Relaxed structures from a DFT study of the Ga vacancy at the perfect screw dislocation in GaAs (F-43m)

They can include metastable forms and reference structures, such as a clean host or a free molecule. Learned potentials proposed many of the starting structures, and made any amorphous part.

The defect in the dipole's cell (As288Ga287, charge +2), relaxed in r2SCAN:
575
Lattice="21.2493 -19.6576 2.0034 20.655 19.6576 -2.0062 0 0 16.0337" pbc="T T T"
Ga 30.107 10.237 -0.963
As 13.839 9.345 -0.756
Ga 13.836 6.888 -0.683
As 27.776 9.468 -0.745
As 25.462 6.192 -0.562
Ga 16.156 10.168 -0.606
Ga 23.123 10.26 -0.568
As 16.158 12.625 -0.57
Ga 25.431 13.557 -0.589
As 18.509 6.123 -0.511
Ga 20.818 6.963 -0.491
As 20.81 9.419 -0.533
As 23.115 12.718 -0.505
Ga 18.467 13.47 -0.476
Ga 18.537 3.67 -0.364
As 18.443 15.925 -0.323
Ga 20.742 16.781 -0.292
Ga 40.717 0.4 0.048
As 20.656 19.231 -0.014
Ga 5.787 0.481 0.116
Ga 29.901 0.605 0.244
Ga 14.122 -2.954 0.385
Ga 27.975 -2.819 0.397
As 5.686 2.922 0.39
Ga 35.99 3.611 0.439
As 33.68 2.729 0.605
Ga 8.002 3.695 0.622
As 11.853 -3.881 0.697
As 8.007 6.162 0.733
As 30.401 -6.967 0.814
Ga 11.812 -6.297 0.779
Ga 31.29 6.954 0.913
As 10.333 9.4 0.974
As 31.292 9.41 0.991
As 9.46 -6.966 1.126
Ga 32.735 -6.249 1.136
As 32.758 -3.766 1.137
Ga 10.328 6.936 1.058
As 28.948 6.242 1.23
Ga 12.662 10.174 1.205
As 12.724 2.785 1.327
Ga 28.942 3.818 1.283
Ga 26.616 10.279 1.3
As 15.014 6.092 1.367
As 17.323 9.376 1.418
As 24.295 9.456 1.422
As 26.617 12.741 1.369
Ga 14.988 13.43 1.42
Ga 7.041 -2.768 1.53
Ga 15.026 3.633 1.516
As 21.99 6.157 1.522
Ga 17.329 6.92 1.469
Ga 24.299 7 1.451
Ga 19.636 10.214 1.471
As 19.626 12.67 1.525
Ga 21.935 13.513 1.523
As 4.739 -3.64 1.59
Ga 35.053 -2.953 1.594
As 26.657 2.921 1.568
As 10.71 -0.567 1.661
As 19.711 2.851 1.677
Ga 22.011 3.702 1.665
As 21.898 15.966 1.687
Ga 12.944 0.369 1.918
Ga 26.624 0.466 1.865
As 17.508 -0.452 2.024
As 34.817 -0.507 1.965
As 24.365 -0.39 1.989
Ga 2.28 0.437 2.012
Ga 19.802 0.404 1.973
Ga 37.195 0.364 2.045
As 6.955 -0.332 2.1
As 20.003 -16.808 2.306
Ga 22.309 -15.955 2.317
As 22.207 -3.686 2.286
Ga 17.571 -2.904 2.277
Ga 24.508 -2.83 2.323
As 19.927 -6.986 2.445
Ga 22.237 -6.141 2.447
As 15.271 -3.752 2.406
As 37.16 2.808 2.403
Ga 4.534 3.731 2.412
As 22.282 -13.5 2.453
Ga 17.627 -12.744 2.501
Ga 24.594 -12.665 2.522
As 24.59 -10.205 2.548
Ga 19.935 -9.444 2.498
Ga 15.281 -6.207 2.544
As 15.309 -13.586 2.601
As 17.621 -10.286 2.551
As 26.896 -6.914 2.595
As 29.195 -3.659 2.564
Ga 10.611 -2.913 2.616
Ga 26.903 -9.373 2.676
As 9.173 3.014 2.723
Ga 32.486 3.603 2.714
Ga 12.967 -9.479 2.767
As 12.97 -7.029 2.779
Ga 29.23 -6.155 2.769
As 32.462 6.073 2.845
As 30.281 0.455 2.866
Ga 30.113 10.245 3.047
Ga 31.534 -3.347 3.131
Ga 9.074 0.608 3.07
As 11.52 6.11 3.13
As 33.915 -7.024 3.185
Ga 8.289 -6.099 3.194
As 30.137 2.886 3.213
Ga 11.521 3.641 3.228
Ga 13.837 6.919 3.329
Ga 27.785 6.999 3.284
As 13.829 9.384 3.256
As 27.787 9.456 3.275
As 8.314 -3.628 3.367
As 25.468 6.187 3.448
Ga 16.152 10.187 3.405
Ga 23.119 10.252 3.441
As 16.143 12.644 3.445
Ga 25.426 13.548 3.411
As 18.502 6.112 3.496
Ga 20.812 6.957 3.515
As 20.806 9.412 3.474
As 23.112 12.708 3.501
Ga 18.455 13.48 3.535
As 36.236 -3.772 3.569
As 16.216 2.811 3.579
Ga 18.526 3.656 3.645
Ga 25.489 3.734 3.567
Ga 38.535 -2.909 3.701
Ga 3.544 -2.834 3.652
As 23.19 2.888 3.686
As 18.424 15.937 3.696
Ga 20.726 16.79 3.724
As 28.025 -0.299 3.798
As 38.442 -0.46 3.977
As 3.383 -0.395 4
As 20.978 -0.421 3.998
Ga 16.264 0.371 3.966
Ga 23.259 0.442 3.977
Ga 40.74 0.403 4.016
As 20.628 19.239 4.009
As 13.937 -0.482 4.068
Ga 5.651 0.44 4.08
Ga 34.083 0.49 4.153
As 23.479 -16.771 4.297
Ga 18.826 -16.002 4.342
As 18.743 -3.727 4.293
Ga 21.042 -2.872 4.262
Ga 18.762 -6.183 4.444
As 25.736 -3.604 4.379
Ga 14.077 -2.927 4.391
As 5.708 2.909 4.4
As 18.799 -13.544 4.485
As 25.763 -13.471 4.532
Ga 21.114 -12.697 4.465
As 21.11 -10.236 4.504
Ga 23.427 -9.391 4.538
As 16.453 -7.027 4.533
As 23.427 -6.926 4.473
Ga 28.065 -2.755 4.485
Ga 35.983 3.625 4.472
Ga 14.137 -12.779 4.65
Ga 16.454 -9.484 4.571
Ga 25.745 -6.077 4.563
Ga 28.077 -12.651 4.699
As 14.14 -10.324 4.72
As 28.078 -10.195 4.703
As 11.744 -3.663 4.682
As 33.627 2.819 4.686
Ga 7.997 3.836 4.681
As 30.408 -6.955 4.841
Ga 11.76 -6.149 4.778
As 7.988 6.26 4.756
Ga 30.406 -9.42 4.928
Ga 31.285 6.925 4.919
As 10.336 9.423 4.984
As 31.289 9.388 4.99
As 9.451 -6.948 5.141
Ga 10.333 6.96 5.064
Ga 32.74 -6.206 5.151
As 32.741 -3.729 5.236
As 28.981 6.104 5.22
Ga 12.652 10.222 5.22
Ga 26.606 10.284 5.3
As 12.717 2.734 5.364
Ga 28.983 3.626 5.394
As 15.009 6.075 5.368
As 17.322 9.374 5.421
As 24.292 9.447 5.428
As 26.601 12.737 5.377
Ga 14.974 13.461 5.44
Ga 7.06 -2.81 5.504
Ga 15.023 3.608 5.53
As 21.985 6.156 5.527
Ga 17.325 6.915 5.476
Ga 24.296 6.991 5.459
Ga 19.636 10.214 5.477
As 19.628 12.673 5.528
Ga 21.94 13.518 5.527
As 4.745 -3.656 5.589
Ga 35.078 -2.937 5.556
As 26.65 2.918 5.587
Ga 9.037 0.556 5.675
As 19.711 2.85 5.679
Ga 22.012 3.704 5.665
As 21.91 15.975 5.687
Ga 19.785 0.4 5.943
Ga 26.843 0.495 5.886
As 17.503 -0.461 5.966
As 6.83 -0.389 6.03
As 24.511 -0.376 5.968
Ga 37.353 0.369 6.042
As 35.087 -0.522 6.06
Ga 12.848 0.328 6.132
Ga 2.271 0.438 6.057
As 20.003 -16.809 6.312
Ga 22.308 -15.959 6.319
As 22.226 -3.676 6.295
Ga 17.562 -2.91 6.268
Ga 24.532 -2.819 6.333
As 15.263 -3.762 6.384
As 37.178 2.805 6.413
Ga 4.529 3.731 6.393
As 22.288 -13.502 6.458
Ga 17.626 -12.74 6.513
Ga 24.6 -12.659 6.529
Ga 19.938 -9.439 6.509
As 19.934 -6.98 6.457
Ga 15.277 -6.217 6.538
Ga 22.246 -6.135 6.456
As 15.305 -13.575 6.626
As 17.622 -10.281 6.564
As 24.596 -10.2 6.556
As 26.915 -6.908 6.603
As 29.268 -3.606 6.595
Ga 12.96 -9.488 6.74
Ga 26.913 -9.373 6.679
As 12.959 -7.032 6.724
As 9.168 2.871 6.654
Ga 29.232 -6.075 6.775
Ga 10.608 -3.015 6.828
As 31.685 -0.381 6.875
Ga 32.384 3.655 6.894
As 32.458 6.113 6.875
Ga 30.107 10.228 7.048
As 10.694 -0.59 7.084
As 11.505 6.105 7.129
As 33.892 -6.964 7.225
Ga 8.268 -6.108 7.212
Ga 31.564 -2.765 7.174
Ga 11.478 3.641 7.201
Ga 27.785 6.99 7.243
As 13.833 9.364 7.241
Ga 13.832 6.903 7.322
As 27.782 9.444 7.253
As 8.27 -3.651 7.405
As 30.109 2.827 7.401
As 25.47 6.175 7.448
Ga 16.15 10.183 7.408
Ga 23.124 10.259 7.446
As 16.147 12.639 7.444
Ga 25.43 13.556 7.424
As 18.509 6.123 7.503
Ga 20.819 6.963 7.524
As 20.81 9.419 7.482
As 23.114 12.717 7.509
Ga 18.458 13.476 7.539
As 36.19 -3.745 7.598
As 16.24 2.814 7.591
Ga 18.538 3.67 7.649
Ga 25.485 3.722 7.606
Ga 38.498 -2.906 7.721
Ga 3.559 -2.826 7.653
As 23.181 2.887 7.686
As 18.431 15.931 7.691
Ga 20.733 16.784 7.723
Ga 23.261 0.437 7.924
As 38.433 -0.46 8.045
As 3.481 -0.382 8.012
As 20.957 -0.417 7.976
As 27.851 -0.371 7.999
Ga 33.688 0.314 8.039
Ga 16.427 0.378 7.965
As 20.652 19.233 7.999
As 14.186 -0.506 8.053
Ga 40.719 0.402 8.054
Ga 5.786 0.482 8.132
As 23.472 -16.767 8.308
Ga 18.826 -15.992 8.35
As 18.729 -3.717 8.294
Ga 21.032 -2.866 8.259
Ga 18.755 -6.175 8.449
As 25.702 -3.654 8.396
Ga 14.121 -2.956 8.399
As 5.686 2.923 8.405
As 18.805 -13.539 8.492
As 25.765 -13.469 8.542
Ga 21.117 -12.698 8.47
As 21.109 -10.242 8.511
Ga 23.422 -9.402 8.545
As 16.443 -7.013 8.541
As 23.415 -6.946 8.483
Ga 28.006 -2.795 8.478
Ga 30.103 0.472 8.456
Ga 35.974 3.623 8.48
Ga 16.448 -9.471 8.582
Ga 25.726 -6.108 8.567
Ga 8.002 3.696 8.637
Ga 14.131 -12.746 8.674
Ga 28.071 -12.628 8.742
As 14.126 -10.284 8.73
As 28.077 -10.175 8.727
As 11.852 -3.884 8.711
As 33.677 2.754 8.691
As 8.007 6.163 8.748
As 30.406 -6.93 8.842
Ga 11.811 -6.3 8.793
Ga 30.407 -9.399 8.938
Ga 31.284 6.968 8.942
As 10.334 9.403 8.985
As 31.292 9.422 9.009
As 9.46 -6.973 9.138
Ga 10.327 6.94 9.072
Ga 32.706 -6.108 9.195
As 28.94 6.262 9.246
Ga 12.663 10.179 9.207
As 32.69 -3.627 9.274
As 12.724 2.784 9.341
Ga 28.944 3.844 9.335
Ga 26.62 10.271 9.302
As 15.014 6.092 9.371
As 17.322 9.379 9.428
As 24.297 9.452 9.432
As 26.618 12.735 9.377
Ga 14.98 13.448 9.439
Ga 7.039 -2.769 9.546
Ga 15.027 3.633 9.525
As 21.992 6.154 9.533
Ga 17.328 6.922 9.482
Ga 24.304 6.997 9.46
Ga 19.635 10.215 9.485
As 19.624 12.672 9.537
Ga 21.933 13.513 9.537
As 4.738 -3.641 9.605
Ga 35.018 -2.915 9.615
As 26.66 2.912 9.603
As 10.71 -0.568 9.678
As 19.71 2.85 9.688
Ga 22.011 3.698 9.674
As 21.895 15.967 9.7
Ga 12.945 0.368 9.932
Ga 26.608 0.445 9.911
As 17.51 -0.451 10.032
As 34.908 -0.476 10.007
As 24.345 -0.394 9.993
Ga 2.277 0.436 10.028
Ga 19.804 0.403 9.973
As 6.952 -0.334 10.117
Ga 37.22 0.384 10.062
As 20.001 -16.806 10.321
Ga 22.306 -15.954 10.331
As 22.197 -3.69 10.298
Ga 17.572 -2.903 10.288
Ga 24.494 -2.835 10.331
As 15.272 -3.75 10.419
As 37.174 2.823 10.426
Ga 4.531 3.728 10.426
As 22.283 -13.499 10.468
Ga 17.629 -12.738 10.52
Ga 24.595 -12.662 10.537
Ga 19.936 -9.443 10.514
As 19.925 -6.986 10.46
Ga 22.233 -6.144 10.46
As 15.315 -13.574 10.626
As 17.623 -10.281 10.568
As 24.594 -10.202 10.565
As 26.911 -6.902 10.615
Ga 15.282 -6.204 10.559
As 29.265 -3.615 10.607
Ga 10.612 -2.914 10.631
Ga 26.906 -9.359 10.693
As 9.172 3.011 10.739
Ga 12.968 -9.472 10.785
As 12.971 -7.024 10.794
Ga 29.237 -6.087 10.787
Ga 32.473 3.664 10.793
As 32.476 6.122 10.875
Ga 30.001 0.637 10.987
Ga 9.071 0.606 11.085
As 11.52 6.105 11.143
Ga 30.112 10.256 11.064
As 33.918 -7.026 11.183
Ga 8.29 -6.101 11.206
Ga 11.521 3.638 11.242
Ga 31.561 -2.883 11.345
As 30.121 3.041 11.303
Ga 13.841 6.907 11.337
Ga 27.775 7.025 11.297
As 13.836 9.365 11.255
As 27.782 9.476 11.29
As 8.314 -3.63 11.38
Ga 16.153 10.183 11.418
Ga 25.429 13.543 11.423
As 18.502 6.111 11.509
As 25.464 6.195 11.463
Ga 20.814 6.955 11.528
As 20.807 9.411 11.487
Ga 23.121 10.251 11.453
As 16.148 12.641 11.454
As 23.113 12.707 11.513
As 36.224 -3.756 11.586
As 16.215 2.812 11.592
Ga 25.477 3.742 11.578
Ga 18.458 13.479 11.55
Ga 38.522 -2.906 11.718
Ga 3.541 -2.836 11.668
As 23.179 2.892 11.7
Ga 18.526 3.655 11.658
As 18.427 15.936 11.707
Ga 20.727 16.789 11.74
As 27.888 -0.325 11.907
As 38.457 -0.455 11.994
As 3.378 -0.396 12.017
As 20.956 -0.423 12.007
Ga 16.269 0.373 11.978
Ga 23.227 0.444 11.973
Ga 40.747 0.402 12.037
As 20.627 19.237 12.033
As 13.941 -0.481 12.083
Ga 5.647 0.437 12.097
Ga 33.885 0.373 12.132
As 23.477 -16.772 12.311
As 18.736 -3.725 12.308
Ga 21.033 -2.872 12.273
Ga 18.829 -15.994 12.359
As 25.684 -3.64 12.395
Ga 14.08 -2.925 12.407
Ga 27.976 -2.762 12.433
As 31.637 -0.544 12.378
As 5.705 2.906 12.416
As 18.804 -13.539 12.502
As 25.76 -13.475 12.547
Ga 21.115 -12.697 12.481
As 21.106 -10.239 12.52
As 16.455 -7.018 12.549
As 23.409 -6.942 12.489
Ga 18.762 -6.18 12.459
Ga 35.987 3.641 12.49
Ga 16.46 -9.472 12.589
Ga 23.419 -9.401 12.552
Ga 25.721 -6.1 12.572
Ga 14.146 -12.752 12.673
Ga 28.073 -12.657 12.714
As 14.148 -10.303 12.739
As 28.075 -10.204 12.717
As 11.746 -3.66 12.698
As 33.681 2.794 12.685
Ga 7.994 3.829 12.697
As 30.41 -6.973 12.847
Ga 11.761 -6.144 12.795
As 7.984 6.251 12.771
Ga 30.401 -9.429 12.94
Ga 31.281 6.954 12.937
As 10.338 9.403 12.995
As 31.288 9.411 13.012
Ga 10.331 6.946 13.079
As 9.452 -6.94 13.158
Ga 32.759 -6.297 13.18
As 32.808 -3.878 13.247
Ga 12.671 10.151 13.24
As 28.955 6.189 13.266
Ga 26.603 10.29 13.321
As 12.717 2.733 13.381
Ga 28.937 3.733 13.366
As 15.009 6.073 13.386
As 17.323 9.37 13.435
As 24.29 9.453 13.446
As 26.6 12.742 13.396
Ga 7.06 -2.812 13.519
Ga 15.025 3.607 13.548
As 21.983 6.158 13.545
Ga 17.326 6.91 13.491
Ga 24.292 6.998 13.474
Ga 19.638 10.211 13.492
As 19.631 12.67 13.542
Ga 14.989 13.436 13.459
Ga 21.943 13.515 13.543
As 4.746 -3.659 13.603
Ga 35.073 -2.957 13.604
As 26.631 2.938 13.602
Ga 9.037 0.554 13.692
As 19.706 2.851 13.697
Ga 22.006 3.705 13.682
As 21.913 15.972 13.702
Ga 26.701 0.499 13.853
As 17.501 -0.459 13.987
As 35.127 -0.512 14.001
As 6.829 -0.391 14.046
As 24.416 -0.377 13.996
Ga 19.782 0.402 13.962
Ga 12.851 0.328 14.149
Ga 2.27 0.436 14.079
Ga 37.37 0.376 14.058
As 20.009 -16.808 14.326
Ga 22.31 -15.961 14.335
As 22.202 -3.682 14.314
Ga 17.562 -2.907 14.287
Ga 24.498 -2.822 14.34
As 15.264 -3.758 14.403
As 37.198 2.811 14.419
Ga 4.528 3.726 14.411
As 22.287 -13.505 14.475
Ga 17.633 -12.73 14.53
Ga 24.597 -12.667 14.546
Ga 19.938 -9.438 14.525
As 19.928 -6.98 14.474
Ga 22.237 -6.14 14.472
As 15.319 -13.562 14.641
As 17.626 -10.274 14.581
As 24.587 -10.211 14.571
As 26.894 -6.936 14.613
Ga 15.279 -6.212 14.556
As 29.208 -3.672 14.562
Ga 26.904 -9.395 14.693
As 12.961 -7.023 14.743
As 9.167 2.869 14.672
Ga 12.963 -9.476 14.758
Ga 29.213 -6.131 14.775
Ga 10.61 -3.014 14.845
Ga 32.446 3.65 14.802
As 32.46 6.11 14.878
As 31.632 -0.599 14.97
Ga 31.534 -3.034 15.107
As 10.696 -0.589 15.101
As 11.505 6.1 15.149
As 33.935 -7.061 15.224
Ga 8.269 -6.105 15.231
Ga 11.477 3.637 15.22
As 30.119 2.898 15.343
Ga 27.771 7.023 15.28
As 8.271 -3.648 15.423
As 36.22 -3.764 15.616
As 16.239 2.817 15.613
Ga 25.469 3.741 15.608
Ga 38.518 -2.913 15.74
Ga 3.562 -2.829 15.669
As 23.172 2.892 15.708
As 27.743 -0.399 15.945
Ga 33.782 0.322 15.911
As 3.483 -0.385 16.03
As 20.94 -0.417 16.01
Ga 16.428 0.381 15.988
Ga 23.232 0.442 15.962
As 14.188 -0.504 16.074
As 38.427 -0.467 16.065
As 23.471 -16.77 16.327
As 18.726 -3.718 16.316
Ga 21.027 -2.867 16.284
Ga 18.841 -15.988 16.364
As 25.677 -3.665 16.403
As 18.81 -13.537 16.508
Ga 21.119 -12.698 16.487
As 21.108 -10.242 16.528
As 23.407 -6.95 16.499
Ga 18.754 -6.175 16.469
As 25.761 -13.475 16.56
Ga 16.449 -9.471 16.598
Ga 23.42 -9.406 16.561
As 16.443 -7.013 16.56
Ga 25.718 -6.12 16.575
Ga 14.133 -12.743 16.68
As 14.127 -10.282 16.746
As 28.072 -10.19 16.742
Ga 28.069 -12.64 16.759
Ga 30.405 -9.433 16.952
